Calculated properties

A C substitutional on O (CO) in Ba₂ScIrO₆ (Fm3̄m) (on 1 of 18 sublattice sites) was studied in PBEsol, where its substitutional energy equals 5.22 eV.
A Rh substitutional on Ru (RhRu) in Na₄RuH₆ (R3̄c) (on 1 of 4 sublattice sites) was studied in SCAN (remark: doubtful: it includes the strain energy of another functional's geometry), where its substitutional energy equals 0.63 eV.
A Bi substitutional on Si (BiSi) in La₂InSi₂ (P4/mbm) (on 1 of 12 sublattice sites) was studied in PET-OMAD-S (machine-learned potential), where its substitutional energy equals 0.51 eV.
Within PET-OMat-S (machine-learned potential), a Cu substitutional on Mn (CuMn) in MnFe₄ (R3̄m) (on 1 of 7 sublattice sites) is found to have a substitutional energy of 0.42 eV.
Within r2SCAN+D4, a P substitutional on S (PS) in CuIn₂AsS₂ (I4̄m2) (on 1 of 10 sublattice sites) is found to have a substitutional energy of 1.42 eV.
Al substituting for Zn (site 1 of 2) in MgZn2Te3 (P21) (1 in 8) was studied in HSE06 (remark: doubtful: it includes the strain energy of another functional's geometry), where its substitutional energy equals 1.63 eV.
Within r2SCAN, an O substitutional on N (ON) (site 1 of 3) in Mg₂TiSiN₄ (Pmn2₁) (on 1 of 16 sublattice sites) is found to have a substitutional energy of -1.74 eV.
A Hf substitutional on Sc (HfSc) in Sc₂TiB₆ (P3̄1m) (on 1 of 12 sublattice sites) was studied in HSE06, where its substitutional energy equals -0.62 eV.
Ga substituting for Sb (next to 6 Se) in Sb2Se2Te (R3m) (1 in 14) was studied in PET-OMAD-S (machine-learned potential) (remark: doubtful: it includes the strain energy of another functional's geometry), where its substitutional energy equals -0.20 eV.
A Bi substitutional on Se (BiSe) in Cd₃Se₂Te (Imm2) (on 1 of 10 sublattice sites) was studied in SOGGA11 (remark: doubtful: it includes the strain energy of another functional's geometry), where its substitutional energy equals 2.74 eV.
Zn substituting for Mg in MgIn2SnAs4 (I-42m) (1 in 4) was studied in r2SCAN+SOC (remark: doubtful: it includes the strain energy of another functional's geometry), where its substitutional energy equals 0.73 eV.
A Nb substitutional on Hf (NbHf) in HfRhCuZn (F4̄3m) (on 1 of 8 sublattice sites) was studied in PBEsol, where its substitutional energy equals 0.94 eV.
An In substitutional on Zn (InZn) (10-fold site) in LuZn₁₂ (C2/m) (on 1 of 24 sublattice sites) was studied in PET-MAD-S 1.6 (machine-learned potential), where its substitutional energy equals 0.71 eV.
Within LDA, a Mn substitutional on Co (MnCo) in Ti₃NbRu₃Co (Amm2) (on 1 of 4 sublattice sites) (remark: doubtful: it includes the strain energy of another functional's geometry) is found to have a substitutional energy of -0.31 eV.
A Fe substitutional on Al (FeAl) in tetragonal Pt₃Al (P4/mbm) (on 1 of 8 sublattice sites) was studied in r2SCAN, where its substitutional energy equals 1.97 eV.
Within r2SCAN+SOC, an Ir substitutional on Pt (IrPt) (4-fold site) in Ba₂Pt₃AuGa₄ (P4̄m2) (on 1 of 12 sublattice sites) (remark: doubtful: it includes the strain energy of another functional's geometry) is found to have a substitutional energy of 0.95 eV.
A F substitutional on O (FO) (next to 2 Ir) in pyrochlore iridate Y₂Ir₂O₇ (on 1 of 28 sublattice sites) was studied in SevenNet-0 (machine-learned potential), where its substitutional energy equals -0.59 eV.
A Rh substitutional on Pd (RhPd) (site 1 of 7) in Pd₁₄ZnAs (Amm2) (on 1 of 28 sublattice sites) was studied in PET-OMAD-S (machine-learned potential), where its substitutional energy equals 0.56 eV.
Se substituting for N (site 1 of 6) in HfZr4TiN6 (P3m1) (1 in 18) was studied in r2SCAN+rVV10, where its substitutional energy equals 3.58 eV.
Within PET-OMAD-S (machine-learned potential), a Ta substitutional on Ti (TaTi) (site 2 of 2) in Ti₄SnC₂P (P6̄m2) (on 1 of 16 sublattice sites) is found to have a substitutional energy of 0.44 eV.
Within MACE-MPA-0 (machine-learned potential), S substituting for O (site 3 of 7) in Al2Ti2GeO9 (C2/m) (1 in 18) is found to have a substitutional energy of 2.49 eV.
Within r2SCAN+rVV10+SOC, a Ga substitutional on Ge (GaGe) (site 1 of 3) in Ge₃Si₃C₄ (Imm2) (on 1 of 15 sublattice sites) (remark: doubtful: it includes the strain energy of another functional's geometry) is found to have a substitutional energy of -1.09 eV.
Within r2SCAN, a Ge substitutional on In (GeIn) (next to 2 Ir) in BaIrIn₄ (Pmma) (on 1 of 16 sublattice sites) is found to have a substitutional energy of 0.05 eV.
A Bi substitutional on Se (BiSe) (site 3 of 7) in Ta₂W₂SSe₇ (P3m1) (on 1 of 21 sublattice sites) was studied in HSE06+D3(BJ) (remark: doubtful: it includes the strain energy of another functional's geometry), where its substitutional energy equals 2.68 eV.